DFT results

Calculations on C on O's site near the interface of amorphous Al2O3 on bixbyite In2O3(001) (0.4 Å into the amorphous Al2O3 from interface 1) with TASK (remark: one site in one model; a metastable level in HSE06; the same calculation in HSE06 missed its lab check) yield a position of the -1/-2 defect level above the bixbyite In₂O₃ valence band maximum of 1.68 eV.